[DFT-r2SCAN] PPdS (space group P213), neutral Pd-on-S antisite defect (Pd_S), relative to the pure elements, supercell of 24 atoms: defect formation energy = 1.43 eV
[DFT-r2SCAN] Au4Cu2Zn3 (space group C2/m): volume = 15.0 Å³/atom